With r2SCAN molecular dynamics, we obtain for the recoil ejection of SiCl from the surface of Si(111):Cl (1 Cl on each outermost Si) (kick 50° from the outward normal at a random open azimuth to the group SiCl as a whole, which has 3 Si-Si bonds to the surface and whose Si lies 2.06 Å below the highest atom, 1.15 nm² cell at 0 K, one trajectory after a recoil of 8.811 eV) a PE gain (t = 175.3 fs) of 6.69 eV, a PE gain (t = 210.76 fs) of 6.89 eV and a PE gain (t = 243.68 fs) of 6.58 eV.
With RPBE//rev-vdW-DF2, we obtain for dissociation of adsorbed CH$_3$NHCH$_2$ into adsorbed CH$_3$NHCH and an adsorbed H atom on Si-terminated MnP-type RhSi(011) (axes b < a < c) (remark: not checked against measurements) a reaction energy with each species adsorbed separately of 0.19 eV.
With ωB97X-D3(BJ), we obtain for gaseous SnMe3I⁺ (doublet, cation of: iodotrimethyltin) a center-to-ligand Sn-C separation of 2.113 Å, a d(Sn–I) of 2.886 Å, a smallest angle between two Sn–C bonds at the same Sn atom of 118 deg, a maximum C–Sn–C valence angle of 119 deg, a smallest ∠(C–Sn–I) of 94 deg and a widest C–Sn–I angle of 100 deg.
With r2SCAN with semicore states, we obtain for a Zn atom (bonded to 4 O at 1.90 to 2.04 Å) in amorphous mixed oxide of indium, gallium and zinc in the atomic proportions 4:2:3 (pristine structure from quench run 5) (remark: such values missed their lab check; a learned potential made the glass) a C_Q(⁶⁷Zn) of 23.6 MHz.